| Compound | Space group | Functional | Result |
|---|---|---|---|
| Ga₃Mo₄Zr₂C₃ | C2/c | r2SCAN | compression modulus 181 GPa |
| wolframite-type scandium orthoniobate | P2/c | r2SCAN | K/μ 2.61; longitudinal speed of sound 7.53 km/s; shear sound velocity 3.79 km/s; v_m 4.25 km/s; Debye temperature T_D 559 K; theoretical minimum κ_L 1.6 W m⁻¹ K⁻¹ |